Calculated properties

| formula | system | method | remark | result |
|---|---|---|---|---|
| amorphous Al3O3N | one He atom | PBE0-D3(BJ) on r²SCAN+rVV10 geometries | not checked against measurements; a learned potential made the glass | solution energy at the lowest site (from the free gas, negative if bound, median over 5 cells) 0.32 eV |
| HI on Si-terminated MnP-type RhSi(011), axes b < a < c | - | detailed balance with unit sticking on rev-vdW-DF2 | this method missed its lab check on binding energies; some starts fell apart, so it may be short-lived | log10 of the desorption rate constant in s⁻¹ (200 °C) 10.2; log10 of the desorption rate constant in s⁻¹ (300 °C) 10.9; log10 of the desorption rate constant in s⁻¹ (400 °C) 11.4 |
| the reactant complex of the gas-phase reaction Ru(dmbd)(CO)2 + SiH3NHSiH3 → RuH(N(SiH3)2)(dmbd)(CO)2 | singlet; second reactant: a molecular model of an imide bridge; surface modeled: silicon nitride; dmbd: 2,3-dimethylbutadiene | PBE0-D3(BJ)//ωB97X-D3(BJ) | not checked against measurements | enthalpy at 298 K relative to the separated reactants -117.7 kJ/mol |
| amorphous SiO₂ film on amorphous InGaZnO₄ | O atom (bonded to 2 Si at 1.61 to 1.64 Å with an angle of 140°; 1.9 Å into the amorphous SiO2 from the interface) in a stack | r²SCAN ΔSCF on HSE06 geometries | atoms' shifts narrowly missed their lab check; one small model of the interface; includes this model's interface dipole | core-level O 1s binding-energy shift (relative to the mean line inside the amorphous InGaZnO4) 1.43 eV |
| fragmentation of a free SiF molecule into the Si⁻ anion and atomic fluorine upon electron capture | - | PBE0-D3(BJ)//ωB97X-D3(BJ) | not checked against measurements | thermochemical threshold energy at 0 K 4.50 eV |
| monoclinic hafnium(IV) oxide | Fᵢ–F_O center, charge -1, spin 1/2, on the O site with 3 Hf at a mean 2.08 Å, about C1 symmetry, nucleus: O with 4 Hf at 2.13 to 2.23 Å, 2.23 Å from the atom with the most spin | r²SCAN on HSE06 geometries | in a test radical the isotropic part was over 25% off the all-electron value | isotropic ¹⁷O hyperfine coupling a -7.84 MHz; axial ¹⁷O hyperfine coupling b (A∥ = a + 2b) -4.05 MHz |
| amorphous phase of In-Ga-Zn-O with 4:1:1 cation stoichiometry | O atom (bonded to 1 In and 2 Ga at 1.84 to 2.22 Å), defect-free quenched configuration #2 | LAK on r²SCAN geometries | such values missed their lab check; a learned potential made the glass | quadrupole coupling C_Q of ¹⁷O 3.87 MHz |
| amorphous ternary oxide containing gallium and zinc in a mole ratio of 5 to 1 | O atom (of a hydroxyl; neighbours Ga at 1.88 Å (which has 4 O), Ga at 1.99 Å (5 O); H at 0.974 Å; 0.97 Å from the defect) at an O vacancy holding two H (charge +2; as one H on metal and a hydroxyl; the missing O was bonded to 3 Ga; nearest metals Ga at 1.8 Å, Ga at 1.9 Å, Ga at 2.2 Å, Ga at 3.4 Å and Ga at 3.7 Å) | LAK on r²SCAN geometries | such values missed their lab check; a learned potential made the glass | quadrupole coupling C_Q of ¹⁷O -6.66 MHz; field-gradient asymmetry η 0.56 |
| loss of one O atom from adsorbed CCHCHCCHO to the Rh(211) surface, leaving CHCCHCHC* and O* | - | RPBE//rev-vdW-DF2 | not checked against measurements | reaction energy (each species adsorbed separately) -0.24 eV |
| a bilayer of H-MoSTe (S-Mo-Te from the bottom) on MoSe2 in AbA BaB stacking | sites lettered from the bottom, anions in capitals, strained to a common lattice | rev-vdW-DF2 with spin-orbit coupling | not checked against measurements | calculated band gap 0.4 eV |
| gaseous IrCl3(OH) | name: trichloro(hydroxo)iridium | binary-encounter-Bethe (BEB) theory on Hartree-Fock orbitals with an ωB97M-V threshold | not checked against measurements; its ionization threshold is unsure; Hartree-Fock's electronic state may differ from DFT's | peak total electron-impact ionization cross section 14.5 Å²; electron energy at the peak of the ionization cross section 80 eV |
| (2×1)-reconstructed Si(100) with OH/H-capped dimers (one of each per dimer, every OH on the same side of the row) after OH→Cl exchange of 3.4 per nm² | 1.18 nm² surface cell | r²SCAN+rVV10 | from a provisional projection | mean Cl-Si ICOHP (added Cl bonded to 1 Si) -7.07 eV; mean Cl-Si bond order ICOBI (added Cl bonded to 1 Si) 0.89 |